First-principles data

As4 Cu2 Fe2 Sr3 (space group P2/c, No. 13) / r²SCAN / compression modulus: 65 GPa
Mg6 Mn1 O8 Zn1 (space group P4/mmm, No. 123) / r2SCAN+U / compression modulus: 168 GPa
C₂₆H₂₀Eu₂N₄O₁₈ (space group P1̄, No. 2) / r2SCAN+rVV10 / compression modulus: 22 GPa
Ir2 Pu1 Si2 (space group P4/nmm, No. 129) / r²SCAN / compression modulus: 188 GPa
Zr3Co2Ge4 (space group C2/m) / r²SCAN / compression modulus: 144 GPa
Ag1 Au2 Ca2 Zn1 (space group Ibam, No. 72) / r²SCAN / compression modulus: 61 GPa
Ga1 In1 Mg1 Zr1 (space group Pmmm, No. 47) / r²SCAN / compression modulus: 86 GPa
Ag4 Au3 Pd2 (space group C2/m, No. 12) / r²SCAN / compression modulus: 136 GPa
Cu1 In1 Se3 Ti1 (space group Cmcm, No. 63) / r²SCAN / compression modulus: 39 GPa
Ca1 Pt3 (space group R3̄m, No. 166) / r²SCAN / compression modulus: 165 GPa
brownmillerite-type La₂Co₂O₅ / r2SCAN+U / compression modulus: 119 GPa
Hf2 Ni3 P3 (space group Pnma, No. 62) / r²SCAN / compression modulus: 190 GPa